DFT results

Formula	Case	Theory	Remark	Result
Cl⁻ + ZrCl$_3$⁺ ion-pair channel of gas-phase ZrCl$_4$ under electron impact	-	r2SCAN-D4//ωB97X-D3(BJ)	not checked against measurements	thermochemical threshold energy at 0 K 9.15 eV
S-phase MgCuAl$_2$	r²SCAN geometry, a < c < b setting	HSE06 + Boltzmann transport with a constant mean free path	the same calculation in r2SCAN missed its lab check	apparent carrier density from the size of the mean Hall coefficient at 295 K 2.15 ×10²² cm⁻³; Hall mobility at 295 K per nm of mean free path 2.38 cm²/(V s)
dried amorphous SiO$_2$ surface exposing strained Si sites (free OH density 1.4 nm⁻²)	reaction SnCl4 → SnCl3* + Cl* (opening one of the surface's Si-O bonds), 1.45 nm² periodic slab model	r2SCAN+rVV10	one patch of a glass that a learned potential made; the slab has a lower form	length of the new Sn-O bond in the product 1.93 Å; length of the new Cl-Si bond in the product 2.04 Å
bare Ru(0001)	reaction [CH3S]* + Ru(tmm)(CO)3 → [CH3S]Ru(tmm)(CO)2* + CO (Ru(tmm)(CO)3 = tricarbonyl(trimethylenemethane)ruthenium) at a full inhibitor layer of methanethiol (bound by MeSH → CH3S* + ½ H2; 6.3 per nm²), 1.57 nm² cell, gas at 10 Pa	transition-state theory on rev-vdW-DF2//r2SCAN+rVV10	not checked against measurements; an unconfirmed saddle; the separated products may be too high; with estimated vibrations	log10 of the net rate per site in s⁻¹, ignoring competing reactions (150 °C) -21.6; log10 of the net rate per site in s⁻¹, ignoring competing reactions (250 °C) -17.7; log10 of the net rate per site in s⁻¹, ignoring competing reactions (350 °C) -15.0